Q: What does r2SCAN molecular dynamics give for the recoil ejection of SiCl from the surface of bare p(2×2) buckled-dimer (100) surface of silicon modified by adding 1.7 chlorine atoms per square nanometer (kick along the outward normal to the group SiCl as a whole, which has 3 Si-Si bonds to the surface and whose Si lies 1.93 Å below the highest atom, 1.18 nm² cell at 0 K, one trajectory after a recoil of 9.227 eV)?
A: The kinetic energy of the SiCl along the normal (at 122.9 fs) is 0.73 eV and the kinetic energy of the SiCl along the normal (at 157.04 fs) is 0.56 eV.

Q: What does r2SCAN molecular dynamics give for the recoil ejection of SiCl from the surface of Cl:Si0.5Ge0.5(100)-2×1 with one terminal Cl on each of the two atoms of every dimer (kick along the outward normal to the group SiCl as a whole, which has 1 Si-Si and 2 Si-Ge bonds to the surface and whose Si lies 2.05 Å below the highest atom, 1.22 nm² cell at 0 K, one trajectory after a recoil of 7.958 eV)?
A: The kinetic energy of the SiCl along the normal (at 12.23 fs) is 6.79 eV, the kinetic energy of the SiCl along the normal (at 23.89 fs) is 4.80 eV, the kinetic energy of the SiCl along the normal (at 37.22 fs) is 3.12 eV, the kinetic energy of the SiCl along the normal (at 57.04 fs) is 2.14 eV, the kinetic energy of the SiCl along the normal (at 74.9 fs) is 1.71 eV and the kinetic energy of the SiCl along the normal (at 99.19 fs) is 1.31 eV.